Calculated properties

SrAg2SiSe3S (P1) by r2SCAN and r2SCAN+rVV10 → optical permittivity ε$_{opt}$ 6.57, vibrational part of the static dielectric constant 6.15, refractive index 2.56, linear birefringence 0.262, sub-bandgap reflectance 0.193, electronic polarizability 29.6 Å³ per formula unit